First-principles data

We ran GW (G₀W₀@r2SCAN) on VTlF₈ (Amm2, orthorhombic) and found that its calculated band gap is 4.11 eV.
When Zr2CdAl (P4/mmm) is calculated with LDA, the calculated band gap is 0.00 eV.
We ran HSE06+D3 on C₂N₄O₄Se₃ (C2/c, monoclinic) (at the lattice parameters of C₂N₄O₄S₃) and found that its electron effective mass m* is 2.16 m0.
When Mo₂WTaC₄ (P3m1, trigonal) ((0001) biaxial strain, ε = +2%) is calculated with r2SCAN, the density of states within about 0.2 eV of the Fermi energy is 0.329 states/eV per atom, the E_strained − E_unstrained is 20.04 meV/atom and the average in-plane normal stress (+ tensile, − compressive) is 14.49 GPa.
We ran HSE06 on N-Nb2O5 (C2/m) (+3% biaxial strain in the (100) plane, other dimensions held) and found that its calculated band gap is 3.10 eV. In the lab, unstrained Nb2O5 (orthorhombic, Pbam) shows a band gap of 3.5 eV.
When ZrMo2O8 (P-3m1) (-1% uniaxial strain along [11-20]) is calculated with r2SCAN+rVV10 (remark: doubtful), the electron effective mass m* is 0.88 m0.
We ran vdW-DF-cx on Ga4AlAs3Sb2 (Imm2) (-0.75% biaxial strain in the (100) plane) and found that its calculated lowest direct band-gap energy E_dir is 0.268 eV.
When Sn₃AuPd₅ (P6₃/mcm, hexagonal) is calculated with PET-OMAD-S (machine-learned potential), the C44 is 20.19 GPa, the ν_VRH is 0.398, the longitudinal wave velocity of the polycrystalline aggregate is 3.963 km/s, the transverse acoustic velocity vT in polycrystalline form is 1.635 km/s and the elastic Debye temperature θD is 215.1 K.
When As₂SSe₂ (C2/m, monoclinic) (at 0.5 GPa) is calculated with PET-OMAD-S+D3(BJ) (machine-learned potential), the V/N is 20.4 Å³/atom.
When C16H24Cl2N2O4 (P-1) (+2% biaxial strain in the (001) plane, other dimensions held) is calculated with r2SCAN+D3(BJ)-ATM, the E_strained − E_unstrained is 0.661 meV/atom and the average in-plane normal stress (+ tensile, − compressive) is 0.564 GPa.
When GaNiCo₂ (P4/mmm, tetragonal) (AFM ↑↑↓↓) is calculated with PBEsol, the calculated band gap is 0.00 eV.
When Al₇PAs₄Sb₂ (R3m, rhombohedral) is calculated with r2SCAN, the C13 is 35.01 GPa, the C33 is 144.1 GPa, the C44 is 35.73 GPa, the ν_VRH is 0.255, the Vickers hardness predicted by an empirical model is 6.192 GPa and the longitudinal wave velocity of the polycrystalline aggregate is 5.784 km/s.
When Mn6S4SeTe (Cm) is calculated with r2SCAN (remark: not the ground state), the largest on-site spin moment is 4.524 μ_B.
We ran r2SCAN on AgCu₇ (Fm-3m, cubic) and found that its ρ_calc is 9.376 g/cm^3, its average nearest-neighbor distance is 2.587 angstrom, its lattice parameter along the a axis is 7.316 angstrom and its average nearest-neighbor distance at the 12-coordinate Cu site is 2.587 angstrom.
When YSi₂ (P6/mmm, hexagonal) (+2% axial strain in the [0001] direction) is calculated with HSE06, the density of states within about 0.2 eV of the Fermi energy is 0.549 states/eV per atom, the average electron speed at the Fermi level is 7.559 10⁵ m/s and the uniaxial normal stress (compression negative) is 2.256 GPa.
When Ta3NbRu4 (I4/mmm) is calculated with vdW-DF3-opt2 (remark: doubtful: it includes the strain energy of another functional's geometry), the formation energy from the elements is -0.29 eV per atom.
When Cd₃AuCa (I4mm, tetragonal) is calculated with vdW-DF3-opt2, the V/N is 23.7 Å³/atom.
When Hf₂C (Pnma, orthorhombic) is calculated with r2SCAN, the 589 nm reflectivity is 38.94 %, the refractive index at 589 nm is 2.471, the Im(ñ) at 589 nm is 2.034, the refractive index at 193 nm is 2.034 and the Im(ñ) at 193 nm is 1.631.
When ordered Sc₀.₆In₀.₄N (Immm, orthorhombic) ((100) biaxial strain, ε = -1.5%) is calculated with PBEsol, the calculated band gap is 0.93 eV.
When A15 V3Si (Pm-3n) (+0.75% uniaxial strain along [111]) is calculated with PET-OMAD-S (machine-learned potential), the E_strained − E_unstrained is 0.469 meV/atom and the uniaxial normal stress (compression negative) is 1.595 GPa.
We ran PBEsol on Pd₇V₃ (C2/m, monoclinic) (in the ferromagnetic phase) and found that its formation energy from the elements is -0.23 eV per atom.
We ran PBEsol on Co₃Mo (Pmmn, orthorhombic) and found that its density of states within about 0.2 eV of the Fermi energy is 0.927 states/eV per atom, its electron spin polarization in an energy window around EF is -10.90 % and its largest on-site spin moment is 0.649 μ_B.
When SnPbTe₂ (P1, triclinic) is calculated with r2SCAN+rVV10 (remark: doubtful: it includes the strain energy of another functional's geometry), the ΔE relative to the Amm2 configuration is 0.258 meV/atom.
We ran r2SCAN on Al₆RuCo (R3m, rhombohedral) and found that its magnetization M is 0.28 μB per atom.
We ran MS-PBEl on RuF₂Br₂ (Cmmm, orthorhombic) (remark: not the ground state) and found that its electron effective mass m* is 2.05 m0.
When CdPb₂Cl₆ (P-31m, trigonal) is calculated with LDA, the lowest zone-center optical phonon frequency (negative if imaginary) is -41.39 cm-1.
We ran HSE06 on In₂Au₃PdCa₂ (P3m1, trigonal) (at 4 GPa) and found that its density of states within about 0.2 eV of the Fermi energy is 0.371 states/eV per atom.
We ran HSE06 on TaBaO₃ (Pm-3m, cubic) and found that its V/N is 13.6 Å³/atom.
When SrZrSeO6 (P312) is calculated with LDA (remark: doubtful: it includes the strain energy of another functional's geometry), the formation energy from the elements is -2.47 eV per atom.
When Ni₅Co (Amm2, orthorhombic) is calculated with r2SCAN, the V/N is 10.6 Å³/atom.
We ran r2SCAN on CuAlF₆ (R-3, rhombohedral) and found that its largest on-site spin moment is 1.205 μ_B.
We ran PBEsol+D3 on Cu2O (Pn-3m) (+6.75% shear strain between [110] and [001]) and found that its hole effective mass (harmonic mean over directions) is 0.812 m0. When unstrained Cu2O (Pn-3m) is measured, the hole mass is 0.7 m_e.